Calculated properties

formula & system & method & remark & result \\
\hline
corundum (Al2O3) & aluminum vacancy defect (Vac_Al), charge 0, spin 3/2, about C3 symmetry, nucleus: Al with 6 O at 1.86 to 1.97 Å, 3.0 Å from the atom with the most spin, mean of 3 alike & DD-PBE0 on HSE06 geometries & the ground state is unsure & ²⁷Al nuclear quadrupole coupling constant (NQCC) 1.42 MHz; integrated spin magnetization in the atom's Voronoi volume -0.002 electrons \\
AlN & interstitial nitrogen adjacent to interstitial hydrogen (N_i–H_i), charge -1, spin 1/2, about Cs symmetry, nucleus: Al with 4 N at 1.78 to 1.89 Å, 3.33 Å from the atom with the most spin & HSE & this charge is never the stable one & ²⁷Al nuclear quadrupole coupling constant (NQCC) 7.86 MHz; η_Q 0.78; integrated spin magnetization in the atom's Voronoi volume 0.004 electrons; l = 1 component of the spin population in the atom's PAW sphere 0.002 electrons; d-orbital spin population in the atom's PAW sphere 0.002 electrons \\